Simulation summary

| compound | space group | method | result |
|---|---|---|---|
| Ba2Cu3AuP8 | No. 5 | r2SCAN | hole mass (harmonic mean over directions) 0.298 m_e; energy of mixing from BaAu2P4 and BaCu2P4 in the Fddd structure -0.105 meV/atom |
| InGa3Al8As12 | No. 8 | r2SCAN-L | hole mass (harmonic mean over directions) 0.222 m_e |